First-principles data

We ran r²SCAN on Ba24HoSc23O60 in Pm (remark: 4f levels left out) and found that its calculated bandgap is 3.14 eV.

When double perovskite Ca2InTaO6 is calculated with HSE06, the calculated bandgap is 5.69 eV.

We ran HSE06+D3 on InSb3S6 in Cmc2_1 and found that its calculated bandgap is 1.99 eV.

We ran r2SCAN+rVV10 on K2Pt3SnSe6 in R-3m and found that its calculated bandgap is 1.08 eV.

When CuGa5O8 in F-43m is calculated with HSE06, the calculated bandgap is 0.34 eV.

When CsSnS3 in P-1 is calculated with DD-r2SCANH with spin-orbit coupling, the calculated bandgap is 3.61 eV. Measurements on CsSnS3 (P-1) find a band gap of 2.44 eV (triclinic).

When ReB26N27 in Cm is calculated with HSE06, the calculated bandgap is 1.79 eV.

We ran r2SCANh on MoAl35As18P18 in Pm and found that its calculated bandgap is 0.57 eV.